DFT results

With DFT (r2SCAN), we obtain for Ni5GaP2 (space group Immm) a main component Vzz of the EFG tensor at Ga of 6.22 ×10²¹ V/m², a Ga quadrupolar asymmetry parameter ηQ of 0.07, a magnitude of e²qQ/h at the Ga site of 25.7 MHz, a Ga NQR frequency ν_NQR (highest line) of 12.9 MHz, a main component Vzz of the EFG tensor at P of -4.80 ×10²¹ V/m² and a P quadrupolar asymmetry parameter ηQ of 0.09.

Calculations on Ti2NiPt (space group Pmmn) with DFT (r2SCAN) yield a main component Vzz of the EFG tensor at Ni of 2.33 ×10²¹ V/m², a Ni quadrupolar asymmetry parameter ηQ of 0.43, a magnitude of e²qQ/h at the Ni site of 9.13 MHz and a Ni NQR frequency ν_NQR (highest line) of 4.70 MHz.